Calculated properties

We ran RPBE//rev-vdW-DF2 on Ru(cyclo[CH<sub>2</sub>CHCHCHCHCH])/Ru(10-15) with a preadsorbed O coverage of 11.8 atoms nm⁻² (1.35 nm² cell) (remark: the same calculation in rev-vdW-DF2 missed its lab check on clean surfaces; the layer rearranges into a higher form than its reference, and a lower one may exist; an adsorbate's ring lies on the surface, and has nearly left its metal; the search may have missed a lower arrangement of the layer; it binds differently on the clean surface) and found that its adsorption energy difference from the bare surface (positive if weaker) is 1.95 eV.

We ran optB86b-vdW on r2SCAN geometries on Ti<sub>i</sub> migration in trinickel silicide (space group Pm-3m, #221) (remark: not checked against measurements) and found that its E<sub>m</sub> (3D) is 1.34 eV, its transition-state solution energy of Ti, highest saddle, vs. elemental bulk Ti is 4.09 eV, its energy cost of the true interstitial over the most stable form, where it replaces a host atom on its site is 1.26 eV and its migration barrier for purely interstitial diffusion, without occupying a host lattice site is 1.59 eV.